Simulation summary

## Si$_{28}$B$_6$P$_4$O$_{75}$ model of BPSG with three B and two P for every 14 Si, reaction Si-O + HF → Si-F + H-O of one molecule with one Si-O bond, in the reactant complex for cleavage of one typical Si–O bond (length 1.61 Å, Si–O–Si angle 137°, Si center bound to 4 O, departing O to 2 Si)
r2SCAN+rVV10 results
remark: the glass is a bond-switching model
Bader effective charge of the Si being attacked: 3.27 e
net atomic charge of the leaving O from Bader analysis: -1.62 e
Bader charge q of the F from the incoming molecule: -0.79 e
Bader charge q(H) of the transferred atom: 0.76 e

## a-SiN:H with 20 at.% H (Si$_{44}$N$_{62}$H$_{26}$ model), reaction Si-H + HF → Si-F + H2 of one molecule with one Si-H bond, at one 1.48 Å bond picked for a low transition state, with the attacked Si bonded to H at 1.48, N at 1.71, N at 1.76 and N at 1.79 Å, and the leaving H to 1 Si, with the molecule beside it, before it reacts
r2SCAN+rVV10 results
remark: the glass is a bond-switching model
Bader effective charge of the Si being attacked: 2.99 e
net atomic charge of the leaving H from Bader analysis: -0.67 e
Bader charge q of the F from the incoming molecule: -0.80 e
Bader charge q(H) of the transferred atom: 0.70 e

## fluorinated silicate glass (SiOF) containing 7 at.% F (Si$_{36}$F$_8$O$_{68}$ cell), reaction Si-O + HF → Si-F + H-O of one molecule with one Si-O bond, at one 1.63 Å bond picked for a low product, with the attacked Si bonded to 4 O, and the leaving O to 2 Si at an angle of 123° to the bond, with the molecule beside it, before it reacts
r2SCAN+rVV10 results
remark: the glass is a bond-switching model
Bader effective charge of the Si being attacked: 3.26 e
net atomic charge of the leaving O from Bader analysis: -1.63 e
Bader charge q of the F from the incoming molecule: -0.80 e
Bader charge q(H) of the transferred atom: 0.76 e

## Si$_2$N$_2$O in non-crystalline form, reaction Si-N + H2 → Si-H + H-N of one molecule with one Si-N bond, in the transition state of attack at Si bonded to 4 N, leaving N bonded to 3 Si at 120° and 132° to the reacting bond, a single 1.77 Å bond selected for low TS energy
r2SCAN+rVV10 results
remark: a learned potential made the glass; other bonds change too; the highest of 2 saddles
Bader effective charge of the Si being attacked: 2.98 e
net atomic charge of the leaving N from Bader analysis: -1.99 e
net Bader charge on the reacting molecule's attacking H: -0.68 e
Bader charge q(H) of the transferred atom: 0.44 e

## hydrogenated amorphous silicon carbide (a-SiC:H, 42 at.% H, Si$_{40}$C$_{44}$H$_{60}$ cell), reaction Si-Si + H2 → Si-H + H-Si of one molecule with one Si-Si bond, at one 2.29 Å bond picked for a low transition state, with the attacked Si bonded to 2 C and 2 Si, and the leaving Si to 1 H, 2 C and 1 Si at angles of 94°, 107° and 116° to the bond, before the molecule comes
r2SCAN+rVV10 results
remark: the glass is a bond-switching model
Bader effective charge of the Si being attacked: 1.54 e
net atomic charge of the leaving Si from Bader analysis: 1.61 e

## amorphous SiO2 of ordinary density, built by bond switching, reaction Si-O + HF → Si-F + H-O of one molecule with one Si-O bond, at one 1.61 Å bond picked as typical, with the attacked Si bonded to 4 O, and the leaving O to 2 Si at an angle of 141° to the bond, before the molecule comes
r2SCAN+rVV10 results
remark: the glass is a bond-switching model
Bader effective charge of the Si being attacked: 3.26 e
net atomic charge of the leaving O from Bader analysis: -1.63 e

## a-SiO$_2$ with OH:Si = 1:6 (Si$_{36}$O$_{75}$H$_6$ cell), reaction Si-OH + H2 → Si-H + H2O of one molecule with one Si-OH bond, at one 1.62 Å bond picked as typical, with the attacked Si bonded to 4 O, and the leaving O to 1 H and 1 Si at an angle of 124° to the bond, with the molecule beside it, before it reacts
r2SCAN+rVV10 results
remark: the glass is a bond-switching model
Bader effective charge of the Si being attacked: 3.26 e
net atomic charge of the leaving O from Bader analysis: -1.44 e
net Bader charge on the reacting molecule's attacking H: 0.00 e
Bader charge q(H) of the transferred atom: 0.00 e

## Si$_{30}$C$_{10}$O$_{55}$H$_{30}$ model of organosilicate glass (SiCOH) with a methyl-to-silicon ratio of 1:3, reaction Si-O + H2O → Si-OH + H-O of one molecule with one Si-O bond, initial state with the molecule next to one 1.62 Å bond chosen for a low-lying TS, where the attacked Si has 4 O neighbors and the leaving O has 2 Si, at 122° to that bond
r2SCAN+rVV10 results
remark: the glass is a bond-switching model
Bader effective charge of the Si being attacked: 3.26 e
net atomic charge of the leaving O from Bader analysis: -1.63 e
Bader charge q of the O from the incoming molecule: -1.24 e
Bader charge q(H) of the transferred atom: 0.61 e

## hydrogenated amorphous silicon carbonitride (SiCN:H) with 39% H (modelled as Si36N22C28H54), reaction Si-H + HCl → Si-Cl + H2 of one molecule with one Si-H bond, at one 1.5 Å bond picked as typical, with the attacked Si bonded to 1 H, 1 N and 2 C, and the leaving H to 1 Si, at the transition state
r2SCAN+rVV10 results
remark: the glass is a bond-switching model
Bader effective charge of the Si being attacked: 2.74 e
net atomic charge of the leaving H from Bader analysis: -0.19 e
Bader charge q of the Cl from the incoming molecule: -0.72 e
Bader charge q(H) of the transferred atom: 0.12 e

## amorphous SiOCN with 11% H (modelled as Si40O40N18C10H14), reaction Si-O + H2 → Si-H + H-O of one molecule with one Si-O bond, at one 1.68 Å bond picked for a low transition state, with the attacked Si bonded to 2 O, 1 N and 1 C, and the leaving O to 2 Si at an angle of 153° to the bond, in the product
r2SCAN+rVV10 results
remark: the glass is a bond-switching model
Bader effective charge of the Si being attacked: 2.89 e
net atomic charge of the leaving O from Bader analysis: -1.44 e
net Bader charge on the reacting molecule's attacking H: -0.64 e
Bader charge q(H) of the transferred atom: 0.62 e

## Si$_{52}$N$_{56}$H$_{16}$ model of Si-rich a-SiN:H with 13% hydrogen content, reaction Si-N + H2 → Si-H + H-N of one molecule with one Si-N bond, for one 1.71 Å Si–N linkage taken as typical, its attacked Si starting with 4 bonds to N and its outgoing N with 3 to Si at 105° and 117° to the linkage, once the molecule has reacted
r2SCAN+rVV10 results
remark: the glass is a bond-switching model; the attacked bond doesn't fully break
Bader effective charge of the Si being attacked: 3.02 e
net atomic charge of the leaving N from Bader analysis: -2.00 e
net Bader charge on the reacting molecule's attacking H: -0.68 e
Bader charge q(H) of the transferred atom: 0.45 e

## La$_2$Si$_2$O$_7$ in non-crystalline form, reaction Si-O + H2O → Si-OH + H-O of one molecule with one Si-O bond, at one 1.61 Å bond picked for a low transition state, with the attacked Si bonded to 4 O, and the leaving O to 1 Si and 2 La at angles of 115° and 144° to the bond, with the molecule beside it, before it reacts
r2SCAN+rVV10 results
remark: a learned potential made the glass; other bonds change too
Bader effective charge of the Si being attacked: 3.21 e
net atomic charge of the leaving O from Bader analysis: -1.53 e
Bader charge q of the O from the incoming molecule: -1.32 e
Bader charge q(H) of the transferred atom: 0.65 e

## amorphous SiOₓ with x = 1.5 (modelled as Si44O66), reaction Si-O + H2O → Si-OH + H-O of one molecule with one Si-O bond, at one 1.63 Å bond picked for a low product, with the attacked Si bonded to 4 O, and the leaving O to 2 Si at an angle of 153° to the bond, before the molecule comes
r2SCAN+rVV10 results
remark: the glass is a bond-switching model
Bader effective charge of the Si being attacked: 3.27 e
net atomic charge of the leaving O from Bader analysis: -1.64 e

## hybrid organosilica glass (SiCOH) with CH$_2$ substituted for one in four bridging oxygens (simulation cell Si$_{32}$C$_{16}$O$_{48}$H$_{32}$), reaction Si-O + HF → Si-F + H-O of one molecule with one Si-O bond, TS, one representative site with initial d(Si–O) = 1.63 Å and ∠Si–O–Si = 144°, attacked Si neighbors 4 O, leaving O neighbors 2 Si
r2SCAN+rVV10 results
remark: the glass is a bond-switching model; the highest of 2 saddles
Bader effective charge of the Si being attacked: 3.28 e
net atomic charge of the leaving O from Bader analysis: -1.48 e
Bader charge q of the F from the incoming molecule: -0.86 e
Bader charge q(H) of the transferred atom: 0.66 e

## amorphous hydrogenated silicon carbonitride (a-SiCN:H) containing 21 at.% hydrogen (Si$_{46}$N$_{32}$C$_{26}$H$_{28}$ model), reaction Si-N + H2O → Si-OH + H-N of one molecule with one Si-N bond, at one 1.79 Å bond picked for a low transition state and for a low product, with the attacked Si bonded to 1 H and 3 N, and the leaving N to 3 Si at angles of 89° and 120° to the bond, at the transition state
r2SCAN+rVV10 results
remark: the glass is a bond-switching model; the highest of 2 saddles
Bader effective charge of the Si being attacked: 2.96 e
net atomic charge of the leaving N from Bader analysis: -2.29 e
Bader charge q of the O from the incoming molecule: -1.30 e
Bader charge q(H) of the transferred atom: 0.61 e

## Si$_4$O$_5$N$_2$ in non-crystalline form, reaction Si-N + HF → Si-F + H-N of one molecule with one Si-N bond, saddle-point configuration for one bond chosen for a low-lying TS, originally 1.62 Å long, with target Si attached to 3 N and 1 O and departing N to 2 Si at 142° relative to the bond
r2SCAN+rVV10 results
remark: a learned potential made the glass; the highest of 3 saddles; the attacked bond doesn't fully break; a higher saddle may lie on the way
Bader effective charge of the Si being attacked: 3.10 e
net atomic charge of the leaving N from Bader analysis: -2.14 e
Bader charge q of the F from the incoming molecule: -0.80 e
Bader charge q(H) of the transferred atom: 0.60 e